Computed values

[RPBE] Sn migration along a Σ3 [1-10](111) symmetric tilt boundary of bcc-Mo (remark: the same calculation in r2SCAN missed its lab check): ΔE_seg (reference: most stable solute site in bulk Mo, negative = segregation favored) = -1.04 eV